DFT results

Compound, Space group, Theory, Density [g/cm³], Energy above competing phases [meV/atom], Cohesive energy [eV/atom], experimental value
orthorhombic Sb2Se3, Pnma, r2SCAN+rVV10, 5.74, -51, 3.03, "density = 5.81 g/cm³ (orthorhombic), cohesive energy = 2.82 eV per atom (heats of formation)"